Compound, Space group, Functional, Result
Ti7Sn3O20, Cmmm, DFT-r2SCAN, volume 10.9 Å³ per atom
Ni2Mo3O11, P-1, r2SCANh, magnetic moment 0.00 μB per atom